Computed values

formula & space group & theory & remark & ΔH_mix relative to Ba₅Au₂O₈ (I4/mmm) and Sr₅Au₂O₈ (I4/mmm) [meV/atom] \\
\hline
Ba₄SrAu₂O₈ & I4/mmm & SevenNet-l3i5+D3(BJ) (machine-learned potential) & doubtful: the cell and its end members may not have kept one structure & 29.42 \\